First-principles data

Pt3Te4Se2 in R3 was studied in LDA (VWN), where its D(E) averaged from about 0.4 eV below to about 0.4 eV above E_F equals 0.369 states/eV per atom.
TiTaNbC3 in P4mm (at the lattice parameters of VTaNbC3) was studied in r2SCAN+rVV10, where its D(E) averaged from about 0.4 eV below to about 0.4 eV above E_F equals 0.294 states/eV per atom.
RuTi in R-3m was studied in AM05, where its D(E) averaged from about 0.4 eV below to about 0.4 eV above E_F equals 0.282 states/eV per atom.
HfTaPt10 in C2/m ((001) biaxial strain, ε = -1%) was studied in r²SCAN, where its D(E) averaged from about 0.4 eV below to about 0.4 eV above E_F equals 0.700 states/eV per atom and its mean in-plane normal stress in the tension-positive convention equals -3.039 GPa.